Computed values

We ran GW (G0W0@r²SCAN) on AgRhP2S6 in P-31c, trigonal (start: r²SCAN) and found that its calculated band gap is 1.66 eV.

When Sr2CmTaO6 in P1, triclinic is calculated with r2SCAN meta-GGA, the density is 7.94 g/cm³, the energy above competing phases is 25 meV/atom and the cohesive energy is 6.56 eV/atom.

When La3MnN5 in I4/mcm, tetragonal is calculated with r2SCAN meta-GGA, the volume is 14.7 Å³ per atom.

We ran r2SCAN meta-GGA on CsSrH3 in Pm-3m, cubic and found that its volume is 23.0 Å³ per atom.